Computed values

compound; symmetry; theory; optical absorption per unit volume of a small spherical particle in water between 400 and 700 nm [μm²/μm³]; optical absorption per unit volume of a small spherical particle in water between 700 and 1350 nm [μm²/μm³]
ordered LaSb0.25As0.5P0.25; P2/m, no. 10; r2SCAN+rVV10; 10; 4.8